DFT results

When Au-doped Σ5 (310)[001] symmetric tilt grain boundary of bcc Mo (0.78 nm² per solute atom) is calculated with DFT-PBEsol (remark: only its sign in r2SCAN was checked against measurements), the free-surface minus interface segregation energy per solute atom (Rice-Wang, negative = embrittling), with the most stable site on either fracture surface is -1.49 eV.